compound	system	method	remark	cation-plane spacing d(7–8), numbered inwards from the face at the positive end of the polarisation [Å]
free-standing (011) slab of polar orthorhombic (Pca21) HfO2 with 8 cation layers	polar axis: c, adsorbed HCl: 3 per face, cell area: 37 Å²	r2SCAN+rVV10	not checked against measurements; it may have no barrier to the lower form; only metastable	1.784